SCAN+rVV10 run on NiCu2Al (I4/mmm) finished: energy of formation = -0.32 eV/atom
MS-PBEl run on ordered In0.2Al0.8P0.2Sb0.8 (R3m) finished: energy of formation = -0.20 eV/atom
HSE06+D3(BJ) run on GaAlSe3 (Cmc21) finished: energy of formation = -0.84 eV/atom
MACE-MPA-0 (machine-learned potential) run on NiIr3 (Pm-3m) finished: energy of formation = 0.07 eV/atom